Simulation summary

ωB97M-V/SMD//B3LYP-D4 with no outer waters predicts that the aqueous [Zr(C₂H₄NO₂)₂(OH)₂(H₂O)] complex (capped octahedral, singlet, ligand bound by 2 amine N and 2 carboxyl O; ligand, in any protonation state: glycinate) has a net atomic charge of zirconium from intrinsic atomic orbitals of 1.71 e, a mean intrinsic atomic orbital charge per glycinate ligand of -0.46 e, a total IAO partial charge of the H₂O ligand of 0.17 e, a mean q_IAO per OH ligand of -0.48 e and an intrinsic atomic orbital (IAO) charge of the most positive hydrogen of 0.435 e.
ωB97M-V/SMD//B3LYP-D4 with no outer waters gives [Zr(C₃H₂O₄)(OH)₃(H₂O)]- (solvent: water) (distorted octahedral, singlet, ligand bound by 2 carboxyl O; ligand, in any protonation state: malonate) a net atomic charge of zirconium from intrinsic atomic orbitals of 1.70 e, an intrinsic atomic orbital charge on the malonate ligand of -1.40 e, a mean q_IAO per OH ligand of -0.48 e, a total IAO partial charge of the H₂O ligand of 0.15 e and an intrinsic atomic orbital (IAO) charge of the most positive hydrogen of 0.433 e.
ωB97M-V/SMD//B3LYP-D4 with no outer waters predicts that aqueous [ZrCl(H2O)7]³⁺ (dodecahedral, singlet) has a net atomic charge of zirconium from intrinsic atomic orbitals of 1.76 e, a Cl ligand charge (IAO) of -0.45 e, a mean IAO partial charge on the H₂O ligands of 0.24 e and an intrinsic atomic orbital (IAO) charge of the most positive hydrogen of 0.458 e.
ωB97M-V/SMD//B3LYP-D4 with no outer waters gives the aqueous [Zr(C₂H₂O₃)(OH)₂(H₂O)₃] complex (distorted pentagonal bipyramidal, singlet, ligand bound by 1 alcohol O and 1 carboxyl O; ligand, in any protonation state: glycolate) a net atomic charge of zirconium from intrinsic atomic orbitals of 1.71 e, an intrinsic atomic orbital charge on the glycolate ligand of -1.20 e, a mean q_IAO per OH ligand of -0.50 e, a mean IAO partial charge on the H₂O ligands of 0.16 e and an intrinsic atomic orbital (IAO) charge of the most positive hydrogen of 0.440 e.
ωB97M-V/SMD//B3LYP-D4 with no outer waters gives the aqueous [Zr(NO₂)(OH)₃(H₂O)₂] complex (distorted octahedral, singlet, ligand bound by 1 O; ligand, in any protonation state: nitrite) a net atomic charge of zirconium from intrinsic atomic orbitals of 1.71 e, an IAO fragment charge of the NO₂ ligand of -0.65 e, a mean IAO partial charge on the H₂O ligands of 0.14 e, a mean q_IAO per OH ligand of -0.45 e and an intrinsic atomic orbital (IAO) charge of the most positive hydrogen of 0.440 e.
ωB97M-V/SMD//B3LYP-D4 with no outer waters gives aqueous [Zr(C2H3O2)(OH)4(H2O)]⁻ (distorted octahedral, singlet, ligand bound by 1 carboxyl O; ligand, in any protonation state: acetate) a net atomic charge of zirconium from intrinsic atomic orbitals of 1.68 e, an intrinsic atomic orbital charge on the acetate ligand of -0.63 e, a mean q_IAO per OH ligand of -0.52 e, a total IAO partial charge of the H₂O ligand of 0.05 e and an intrinsic atomic orbital (IAO) charge of the most positive hydrogen of 0.417 e.
ωB97M-V/SMD//B3LYP-D4 with no outer waters gives aqueous [Zr(HPO4)(OH)3(H2O)2]⁻ (distorted octahedral, singlet, ligand bound by 1 phosphoryl O, protonated at phosphoryl O; ligand, in any protonation state: phosphate) a net atomic charge of zirconium from intrinsic atomic orbitals of 1.71 e, an IAO fragment charge of the HPO₄ ligand of -1.44 e, a mean q_IAO per OH ligand of -0.48 e, a mean IAO partial charge on the H₂O ligands of 0.08 e and an intrinsic atomic orbital (IAO) charge of the most positive hydrogen of 0.426 e.
ωB97M-V/SMD//B3LYP-D4 with no outer waters predicts that aqueous [ZrF3(H2O)5]⁺ (distorted square antiprismatic, singlet) has a net atomic charge of zirconium from intrinsic atomic orbitals of 1.86 e, an average net charge per F ligand from IAO population analysis of -0.57 e, a mean IAO partial charge on the H₂O ligands of 0.17 e and an intrinsic atomic orbital (IAO) charge of the most positive hydrogen of 0.441 e.
ωB97M-V/SMD//B3LYP-D4 with no outer waters gives aqueous [Zr(C5H7O2)(OH)3(H2O)] (distorted octahedral, singlet, ligand bound by 2 carbonyl O; ligand, in any protonation state: acetylacetonate) a net atomic charge of zirconium from intrinsic atomic orbitals of 1.70 e, an intrinsic atomic orbital charge on the acetylacetonate ligand of -0.43 e, a mean q_IAO per OH ligand of -0.48 e, a total IAO partial charge of the H₂O ligand of 0.16 e and an intrinsic atomic orbital (IAO) charge of the most positive hydrogen of 0.435 e.
ωB97M-V/SMD//B3LYP-D4 with no outer waters predicts that aqueous [Zr(C2O4)2(H2O)4] (square antiprismatic, singlet, ligand bound by 4 carboxyl O; ligand, in any protonation state: oxalate) has a net atomic charge of zirconium from intrinsic atomic orbitals of 1.80 e, a mean intrinsic atomic orbital charge per oxalate ligand of -1.31 e, a mean IAO partial charge on the H₂O ligands of 0.21 e and an intrinsic atomic orbital (IAO) charge of the most positive hydrogen of 0.444 e.
ωB97M-V/SMD//B3LYP-D4 with no outer waters gives the aqueous [Zr(C₂H₃O₂)(OH)₃(H₂O)₂] complex (distorted octahedral, singlet, ligand bound by 1 carboxyl O; ligand, in any protonation state: acetate) a net atomic charge of zirconium from intrinsic atomic orbitals of 1.72 e, an intrinsic atomic orbital charge on the acetate ligand of -0.58 e, a mean IAO partial charge on the H₂O ligands of 0.12 e, a mean q_IAO per OH ligand of -0.46 e and an intrinsic atomic orbital (IAO) charge of the most positive hydrogen of 0.437 e.
ωB97M-V/SMD//B3LYP-D4 with no outer waters predicts that the aqueous [Zr(C₃H₄O₃)(OH)₂(H₂O)₃] complex (distorted pentagonal bipyramidal, singlet, ligand bound by 1 alcohol O and 1 carboxyl O; ligand, in any protonation state: L-lactate) has a net atomic charge of zirconium from intrinsic atomic orbitals of 1.70 e, an intrinsic atomic orbital charge on the L-lactate ligand of -1.19 e, a mean IAO partial charge on the H₂O ligands of 0.16 e, a mean q_IAO per OH ligand of -0.50 e and an intrinsic atomic orbital (IAO) charge of the most positive hydrogen of 0.440 e.
ωB97M-V/SMD//B3LYP-D4 with no outer waters gives the aqueous [ZrBr(OH)₃(H₂O)₂] complex (distorted octahedral singlet complex) a net atomic charge of zirconium from intrinsic atomic orbitals of 1.60 e, a Br ligand charge (IAO) of -0.61 e, a mean q_IAO per OH ligand of -0.44 e, a mean IAO partial charge on the H₂O ligands of 0.16 e and an intrinsic atomic orbital (IAO) charge of the most positive hydrogen of 0.439 e.
ωB97M-V/SMD//B3LYP-D4 with no outer waters predicts that the aqueous [Zr(SO₃)(OH)₂(H₂O)₄] complex (dodecahedral, singlet, ligand bound by 2 O; ligand, in any protonation state: sulfite) has a net atomic charge of zirconium from intrinsic atomic orbitals of 1.67 e, an IAO fragment charge of the SO₃ ligand of -1.34 e, a mean IAO partial charge on the H₂O ligands of 0.17 e, a mean q_IAO per OH ligand of -0.50 e and an intrinsic atomic orbital (IAO) charge of the most positive hydrogen of 0.433 e.
ωB97M-V/SMD//B3LYP-D4 with no outer waters predicts that aqueous [Zr(C2O4)(OH)2(H2O)3] (pentagonal bipyramidal, singlet, ligand bound by 2 carboxyl O; ligand, in any protonation state: oxalate) has a net atomic charge of zirconium from intrinsic atomic orbitals of 1.75 e, an intrinsic atomic orbital charge on the oxalate ligand of -1.39 e, a mean IAO partial charge on the H₂O ligands of 0.18 e, a mean q_IAO per OH ligand of -0.45 e and an intrinsic atomic orbital (IAO) charge of the most positive hydrogen of 0.443 e.
ωB97M-V/SMD//B3LYP-D4 with no outer waters gives the dication [Zr(NO₃)(OH)(H₂O)₅]²⁺ in water (dodecahedral, singlet, ligand bound by 2 O; ligand, in any protonation state: nitrate) a net atomic charge of zirconium from intrinsic atomic orbitals of 1.81 e, an IAO fragment charge of the NO₃ ligand of -0.56 e, a mean IAO partial charge on the H₂O ligands of 0.23 e, a net charge of the coordinated OH group in the intrinsic atomic orbital basis of -0.37 e and an intrinsic atomic orbital (IAO) charge of the most positive hydrogen of 0.454 e.
ωB97M-V/SMD//B3LYP-D4 with no outer waters gives [ZrF(OH)₄(H₂O)]- (solvent: water) (distorted octahedral singlet complex) a net atomic charge of zirconium from intrinsic atomic orbitals of 1.71 e, a F ligand charge (IAO) of -0.65 e, a mean q_IAO per OH ligand of -0.55 e, a total IAO partial charge of the H₂O ligand of 0.14 e and an intrinsic atomic orbital (IAO) charge of the most positive hydrogen of 0.429 e.
ωB97M-V/SMD//B3LYP-D4 with no outer waters gives the aqueous [Zr(C₁₀H₁₂N₂O₈)(H₂O)₂] complex (dodecahedral, singlet, ligand bound by 2 amine N and 4 carboxyl O; ligand, in any protonation state: ethylenediaminetetraacetate) a net atomic charge of zirconium from intrinsic atomic orbitals of 1.70 e, an intrinsic atomic orbital charge on the ethylenediaminetetraacetate ligand of -2.08 e, a mean IAO partial charge on the H₂O ligands of 0.19 e and an intrinsic atomic orbital (IAO) charge of the most positive hydrogen of 0.439 e.